First-principles data

The (111) surface plane of monoclinic Tl₂BiSbTe₄ [P2/m] was studied in r2SCAN+rVV10, where its γ_surf equals 0.31 J m-2.
Within r²SCAN, the (102) surface plane of tetragonal Ce₃GeO₈ [I4̄2m] is found to have a γ_surf of 1.03 J m-2.
The (101̄1) surface plane of rhombohedral intermetallic LuFe₂Co [R3̄m] was studied in r²SCAN, where its γ_surf equals 1.98 J m-2.
Within r²SCAN, the (112) surface plane of orthorhombic Lu₃CoC₄ (lutetium cobalt carbide) [Immm] is found to have a γ_surf of 1.49 J m-2.
Within r2SCAN+rVV10, the (110) surface plane of tetragonal GaBi₂Te (gallium bismuth telluride) [P4/mmm] is found to have a γ_surf of 0.35 J m-2.
Within r²SCAN, the (011) surface plane of orthorhombic intermetallic YFe₆Ga₆ [Immm] is found to have a γ_surf of 1.85 J m-2.
Within r2SCAN+rVV10, the (001) surface plane of orthorhombic TbTeI [Pmmn] is found to have a γ_surf of 0.11 J m-2.
The (010) surface of SrBiO2(NO3) [Cm] was studied in r²SCAN (remark: perhaps lowered by a distortion), where its γ_surf equals 1.67 J m-2.
The (100) surface plane of orthorhombic TiPtSi (titanium platinum silicide) [Pnma] was studied in r²SCAN, where its γ_surf equals 2.42 J m-2.
The (101̄0) surface plane of hexagonal intermetallic CoIr [P6̄m2] was studied in r²SCAN, where its γ_surf equals 2.37 J m-2.
The (111) surface plane of orthorhombic intermetallic Ta₂Fe₇ [Fmmm] was studied in r²SCAN, where its γ_surf equals 2.76 J m-2.
Within r²SCAN, the (100) surface plane of orthorhombic CaThMn₄Ge₄ (calcium thorium manganese germanide) [Cmmm] is found to have a γ_surf of 1.21 J m-2.
The (110) surface plane of triclinic Sr₄Zr₃TiO₁₂ (strontium zirconium titanium oxide) [P1̄] was studied in r²SCAN, where its γ_surf equals 1.23 J m-2.
Within r²SCAN, the (001) surface plane of beta-cadmium diphosphide [P4₃2₁2] is found to have a γ_surf of 0.49 J m-2.
The (100) surface plane of defect chalcopyrite cadmium indium selenide was studied in r2SCAN+rVV10, where its γ_surf equals 0.61 J m-2.
Within r²SCAN, the (103) surface of NdAu2Ge2 [I4/mmm] is found to have a γ_surf of 0.63 J m-2.
The (100) surface plane of cubic InRh₂S₄ (indium rhodium sulfide) [Fd3̄m] was studied in r²SCAN, where its γ_surf equals 0.62 J m-2.
The (202̄3) surface plane of hcp yttrium [P6₃/mmc] was studied in r²SCAN, where its γ_surf equals 1.08 J m-2.
The (114) surface of Ba16Ag8Sc7GaO32 [I4/mmm] was studied in r²SCAN, where its γ_surf equals 0.97 J m-2.
The (0001) surface of hcp Tb [P63/mmc] was studied in r2SCAN+D4, where its γ_surf equals 1.13 J m-2.
Within r²SCAN, the (111̄) surface plane of monoclinic MgZn₃O₄ (magnesium zinc oxide) [Cm] is found to have a γ_surf of 1.21 J m-2.
The (101̄2) surface plane of hexagonal intermetallic BaPdZn [P6₃/mmc] was studied in LDA, where its γ_surf equals 0.69 J m-2.
The (241) surface plane of orthorhombic Nb₁₅OsB₁₆ (niobium osmium boride) [Cmm2] was studied in r²SCAN, where its γ_surf equals 2.97 J m-2.
The (021) surface of Cu2ZrCl6 [P1] was studied in r2SCAN+D4, where its γ_surf equals 0.13 J m-2.